Computed values

## CaYZn (space group Cm)
optB88-vdW results
density of states within about 0.4 eV of the Fermi level: 0.950 states/eV per atom

## calcium ruthenium oxide (CaRuO4) (space group I41/a), +1% equibiaxial strain in (001)
hybrid DFT (HSE06) results
magnetic moment: 0.0 μB/atom

## MgSbSe2I (space group C2/m)
DFT (r2SCAN) results
static dielectric constant: 23

## Sr3S2Se (space group P-3m1)
PET-OMat-S (machine-learned potential) results
formation energy: -2.1 eV/atom

## Ga4Te3Se (space group P3m1), [0001]–[11-20] shear strain: +2.25%
MACE-MPA-0+D3(BJ) (machine-learned potential) results
lowest optical phonon at the zone centre (negative if imaginary): 19.81 cm⁻¹

## TaVPd2 intermetallic (space group P4mm)
DFT (r2SCAN) results
lowest optical phonon at the zone centre (negative if imaginary): 129.8 cm⁻¹

## vanadium nickel silicide (VNi2Si2) (space group P4/mbm)
PET-OMat-S (machine-learned potential) results
elastic constant C44: 71.85 GPa
Poisson's ratio (Hill average): 0.296
longitudinal speed of sound in a polycrystal: 7.079 km/s
transverse speed of sound in a polycrystal: 3.811 km/s
elastic Debye temperature: 557.5 K

## NbTaCo intermetallic (space group Imma)
DFT (r2SCAN) results
remark: doubtful: a missing or small moment may come from starting with too little spin, or none
formation energy: 0.0 eV/atom

## Hf2V3Pt intermetallic (space group R-3m)
DFT (r2SCAN) results
remark: without LO-TO splitting
highest zone-center phonon: 330 cm-1

## cadmium indate (CdIn2O4) (space group P-42m)
r2SCAN+D3(BJ) results
remark: doubtful: it includes the strain energy of another functional's geometry
formation energy: -1.4 eV/atom

## silver mercury gallium selenide (AgHg2GaSe4) (space group I-42m)
DFT (PBEsol) results
formation energy: -0.3 eV/atom

## CaYIrRh3 intermetallic (space group R3m), [0001]–[1-100] shear strain: +3.6%
vdW-DF-cx results
density of states within about 0.2 eV of the Fermi level: 0.828 states/eV per atom
energy relative to the unstrained cell: 4.226 meV/atom
shear stress: 2.138 GPa

## scandium indium nitride (ScInN2) (space group Pmmn)
OFR2 results
hole mass (harmonic mean over directions): 0.587 m_e

## Y2Cu3Al intermetallic (space group Cm)
DFT (PBEsol) results
lowest optical phonon at the zone centre (negative if imaginary): 99.40 cm⁻¹
electron-phonon coupling constant λ: 0.535
electrons' mean free path at 300 K: 3.732 nm

## InAl3Sb2As2 (space group Amm2)
DFT (PBEsol) results
transverse speed of sound in a polycrystal: 2.584 km/s
elastic Debye temperature: 285.2 K

## AgLaPtAu (space group R3m)
DFT (PBEsol) results
resistivity at 300 K: 22 μΩ cm

## scandium niobate (ScNbO4) (space group C2/m)
r2SCAN+D3(BJ)-ATM results
formation energy: -3.4 eV/atom

## ScBr2Cl (space group C2/m)
PET-OMat-S+D3(BJ) (machine-learned potential) results
volume: 29 Å³/atom

## HfWC (space group P31m)
DFT-LDA results
calculated band gap: 0.0 eV

## PtPd2Cu intermetallic (space group Cmmm)
DFT (r2SCAN) results
density of states within about 0.2 eV of the Fermi level: 0.950 states/eV per atom
mean Fermi velocity: 3.959 10⁵ m/s
Drude plasma energy (mean over directions): 6.814 eV
resistivity times mean free path, ρλ (mean over directions): 6.148 10⁻¹⁶ Ω m²

## indium telluride (In2Te) (space group P-3m1)
DFT (PBEsol) results
elastic constant C13: 30.36 GPa
elastic constant C33: 50.99 GPa
elastic constant C44: 28.11 GPa
Poisson's ratio (Hill average): 0.276
longitudinal speed of sound in a polycrystal: 2.845 km/s
transverse speed of sound in a polycrystal: 1.583 km/s

## Hg2Cd2Se2TeS (space group P1)
mBEEF results
formation energy: -0.4 eV/atom

## LuSbI6 (space group C2)
MS-B86bl results
remark: doubtful: it includes the strain energy of another functional's geometry
formation energy: -0.9 eV/atom

## KNa2TlBr2Cl2 (space group P2/m)
PET-OMat-S+D3(BJ) (machine-learned potential) results
volume: 29 Å³/atom